Calculated properties

compound  system  method  remark  maximum zone-center phonon frequency (no LO-TO splitting) [cm⁻¹]
AlB2-type ZrB<sub>2</sub>  +4.5% shear strain between [11-20] and [1-100]  GGA-PBEsol  without LO-TO splitting  845